AM05 gives HfPd3Si5 (space group Imm2, no. 44) a DOS near EF (about ±0.2 eV) of 0.370 states/eV per atom. PET-OMAD-S (machine-learned potential) gives BeMg3S2Se2 (space group R3m, no. 160) a formation energy from the elements of -1.12 eV/atom. r2SCAN predicts that Na2LiNiH6 (space group Fm-3m) has an atomic volume of 8.9 A^3/atom. PBEsol+DMFT gives L12 AlCo3 ((001) plane strained biaxially by -1.5%) a largest local d moment surviving at long times in the paramagnet of 0.579 Bohr magnetons, a maximum instantaneous local moment of a d shell of 1.511 Bohr magnetons and a m*/m_band of 1.956. LDA predicts that Si4H8N2S2 (space group C2/c, no. 15) has an electron effective mass of 1.10 m_0. PBEsol gives Hf8Ir4As3P (space group Cm, no. 8) an atomic volume of 18.1 A^3/atom. MS0 predicts that BaTl2Se2O8 (space group R-3m) (remark: doubtful) has a hole effective mass (harmonic mean over directions) of 3.037 m_0. TASK predicts that Ga2Al2B3N7 (space group Imm2) has a theoretical bandgap energy of 3.59 eV. HSE06+D3(BJ) predicts that WMo2TiSe8 (space group P3m1, no. 156) (+1.2% [11-20] uniaxial strain) has a DOS near EF (about ±0.4 eV) of 0.084 states/eV per atom, a strain energy of 1.535 meV per atom and a uniaxial stress (tension positive) of 2.128 GPa. HSE06 gives TiSnZrS6 (space group P-31c, no. 163) a theoretical Eg^dir of 1.606 eV. r2SCAN predicts that Pb3SnMgTe5 (space group R3m, no. 160) (uniaxial ε_[11-20] = -3%, ε⊥ = 0) has an electron effective mass of 0.16 m_0. SOGGA predicts that TlPtBiO6 (space group P312, no. 149) ((10-10) plane strained biaxially by +0.8%) has an atomic volume of 13.2 A^3/atom. r2SCAN predicts that SrRh2SiGe (space group Cm) has a theoretical bandgap energy of 0.00 eV. MS-B86bl predicts that CO2 (space group Cmce, no. 64) has a median optical transition energy E_med of 9.756 eV. HSE06+D3(BJ) gives Sb3S4 (space group R-3m) a DOS near EF (about ±0.2 eV) of 0.289 states/eV per atom. MACE-MPA-0 (machine-learned potential) predicts that La3Ru2NiSn3 (space group P-62m, no. 189) has a formation energy from the elements of -0.57 eV/atom.